Simulation summary

According to r2SCAN+rVV10, Hf4SbAs2P (11-20) [P-6m2] (t_film = 3.8 Å) has a vacuum work function of 4.61 eV.
According to r2SCAN+SOC, the (11-20) surface of LuAuSi [P-6m2] (8.5 Å film) has a vacuum work function of 4.36 eV.
At the WC level, the (11-20) surface of Sr2CuGa [R3m] (4.3 Å film) (remark: doubtful) shows a vacuum work function of 1.96 eV.
At the DFT (PBEsol) level, Mg3IrAu2 (110) [P4/mmm] (t_film = 6.6 Å) shows a vacuum work function of 4.23 eV.
At the DFT (PBEsol) level, U2N2Te (101) [I4/mmm] (t_film = 11.0 Å) shows a vacuum work function of 2.22 eV.
At the hybrid DFT (HSE06) level, Hf2TiIrO8 (100) [Cmm2] (t_film = 10.0 Å) shows a vacuum work function of 6.54 eV.
At the BEEF-vdW level, a thin (010)-oriented layer of CaAuZn2 (thickness ≈ 10 Å, indices referred to the ordered cell, Sr substituted for the outermost Ca) shows a vacuum work function of 2.65 eV.
At the hybrid DFT (HSE06) level, Ta5W3 (110) [P4/mmm] (t_film = 6.8 Å) shows a vacuum work function of 4.87 eV.
According to hybrid DFT (HSE06), Ag7In3 (100) [C2/m] (t_film = 7.3 Å) has a vacuum work function of 4.25 eV.
At the DFT-LDA level, BaCaAg2Zn2 (11-20) [P-3m1] (t_film = 9.3 Å) shows a vacuum work function of 3.27 eV.
At the optB86b-vdW level, HfZrBi (100) [I4mm] (t_film = 11.2 Å) shows a vacuum work function of 3.85 eV.
At the AM05 level, the (010) surface of Y4AlCl5 [C2/m] (5.6 Å film) shows a vacuum work function of 2.64 eV.
At the DFT-LDA level, WPt3 (10-10) [P63/mmc] (t_film = 9.5 Å) shows a vacuum work function of 5.51 eV.
At the DFT-LDA level, a thin (110)-oriented layer of ordered Sr0.5Ca0.5Ag (~11 Å thick, outermost Ca replaced by Ba) shows a vacuum work function of 1.21 eV.
At the DFT-LDA level, dimanganese arsenide (110) [F-43m] (t_film = 7.7 Å) (remark: doubtful) shows a vacuum work function of 4.74 eV.
According to hybrid DFT (HSE06), a neutral Hf vacancy (next to 3 Se and 3 Te) in a sheet of HfSeTe (27-atom cell) (remark: doubtful) has a vacuum work function of 5.57 eV.
At the DFT-LDA level, Ni2SnAs (001) [Pmmn] (t_film = 19.5 Å) shows a vacuum work function of 4.60 eV.
At the DFT (PBEsol) level, In8Al (100) [I4/mmm] (t_film = 20.3 Å) shows a vacuum work function of 3.95 eV.
At the HSE12s level, the (010) surface of Ba2Au6AgZn [C2/m] (6.9 Å film) shows a vacuum work function of 3.81 eV.
According to DFT (r2SCAN), the (100) surface of MgIn2Ga2 [P4/mbm] (7.2 Å film) has a vacuum work function of 4.08 eV.
At the SG4 level, Sc6PAs5 (010) [C2/m] (t_film = 17.1 Å) shows a vacuum work function of 4.14 eV.
According to MS2, SbTeSe (100) [C2/m] (t_film = 12.5 Å) has a vacuum work function of 5.40 eV.
According to DFT (r2SCAN), SrPt2In3 (110) [Cmcm] (t_film = 13.5 Å) has a vacuum work function of 2.62 eV.
According to r2SCAN+rVV10, Sr4HgPb2 (10-11) [R-3m] (t_film = 9.6 Å) has a vacuum work function of 2.96 eV.
At the DFT (PBEsol) level, Fe6PdNi5 (010) [Cmmm] (t_film = 15.9 Å) shows a vacuum work function of 4.73 eV.
According to hybrid DFT (HSE06), Au3Cu2 (001) [Immm] (t_film = 15.0 Å) has a vacuum work function of 4.95 eV.
According to r2SCAN+rVV10, the (010) surface of Ag2NiGaF8 [Cmmm] (3.7 Å film) has a vacuum work function of 7.39 eV.
At the HISS+SOC level, dimolybdenum carbide (010) [Pnnm] (t_film = 10.4 Å) shows a vacuum work function of 3.69 eV. When Mo2C (phase not stated) is measured, the work function is 4.74 eV.
At the DFT-LDA level, the (110) surface of Mg2AuSn [P4/mmm] (13.8 Å film) shows a vacuum work function of 4.17 eV.
According to vdW-DF2, TiNb (110) [I4/mmm] (t_film = 14.7 Å) has a vacuum work function of 3.90 eV.
According to DFT (r2SCAN), a (100) film of ScAu8Ag2 (about 14 Å thick (on the ordered crystal's own axes), with Li for the outermost Ag) has a vacuum work function of 3.52 eV.
According to mBEEF, PtPd3 (100) [I4/mmm] (t_film = 5.8 Å) has a vacuum work function of 5.25 eV.